Simulation summary

tetragonal Y12AlSn3 [No. 123]; MACE-MPA-0 (machine-learned potential); volume 28.6 Å³/atom
RbKPb2Bi2 [P3m1]; r²SCAN+SOC; volume 41.7 Å³/atom